When a Sn substitutional on Ga in a sheet of AlGaO3 (1 out of 7) is calculated with PBEsol (remark: doubtful), the WF is 7.10 eV.
We ran LDA on CuRbBr3(010) surface (Pbcn) (d_slab = 12.2 Å) (remark: not the ground state) and found that its mean density of states in a window of roughly ±0.2 eV centred on EF is 0.737 states/eV per atom and its largest atomic spin magnetic moment is 0.000 μB.
We ran rev-vdW-DF2 on a two-dimensional structure of La2GeBr2 (R-3m) (2-layer) and found that its ionization energy is 4.88 eV.
When GaLiCs2H5F (Cm) is calculated with PBEsol (remark: doubtful: the cell and its end members may not have kept one structure), the ΔE_mix vs. P-3m1 Cs2LiGaF6 and P-3m1 Cs2LiGaH6 is -21.19 meV per atom.
We ran PBE+D3 on a Se substitutional on P (site 5 of 5) in In6P5As (P3m1) (1 out of 15) (remark: doubtful: it includes the strain energy of another functional's geometry) and found that its substitution energy E_sub is 0.12 eV.
When diiron trioxide(0001) surface (R-3c) (d_slab = 8.9 Å) is calculated with PBE, the magnetic moment is 1.19 Bohr magnetons per atom.
When In2SbAs (P-4m2) is calculated with WC, the maximum phonon frequency at Γ (simulation cell) is 197.7 cm⁻¹ and the ΔE_mix vs. F-43m InSb and F-43m InAs is 21.10 meV per atom.
We ran PBE+D3(BJ) on a sheet of ZnSiCS (R3m) (1 layer) and found that its formation energy per atom is 0.33 eV atom⁻¹.
When the (110) surface of Ni2AlSb (Pmm2) (9.6 Å film) is calculated with PBE, the avg. NN distance rNN is 2.437 Å, the vertical distance between the film's topmost and bottommost nuclei is 7.826 Å and the smallest interatomic separation is 2.354 Å.
We ran PBEsol on SnMgNa2(10-10) surface (P63/mmc) (d_slab = 13.0 Å) and found that its WF is 3.29 eV.
We ran PBEsol+D3(BJ) on the (110) surface of chalcopyrite AgGaSe2 (I-42d) (4.3 Å film) (remark: doubtful: it includes the strain energy of another functional's geometry) and found that its surface energy σ is 0.52 J/m².
When Mg4S2SeTe (P3m1) is calculated with PET-MAD-S 1.6 (machine-learned potential), the atomic volume is 26.1 Å^3/atom.
We ran HSE06@PBE on the (0001) surface of beta-Si3N4 (P63/m) (4.4 Å film) and found that its theoretical band-gap energy is 2.61 eV. As measured, bulk Si3N4 (amorphous) has a band gap of 5.0 eV (298 K).
We ran PBE+D3(BJ) on GaInSe2 (P-3m1) and found that its bulk modulus K is 28 GPa.
We ran PBE on the (110) surface of ZrTiSi4 (F222) (6.4 Å film) and found that its WF is 3.96 eV.
We ran PBEsol on ZnCdNF(11-20) surface (P3m1) (d_slab = 6.8 Å) and found that its surface energy σ is 0.65 J/m².